Simulation summary

HISS predicts that Va_{Ga}⁰ (site 1 of 3) in tetragonal Sr2Zn3Ga4Si (P-4m2) (30-site supercell) has a density of states within about 0.4 eV of the Fermi level of 0.262 states/eV per atom.

hybrid DFT (HSE06) predicts that orthorhombic Y4Al3Zn3 (Amm2) has a density of states within about 0.4 eV of the Fermi level of 0.514 states/eV per atom.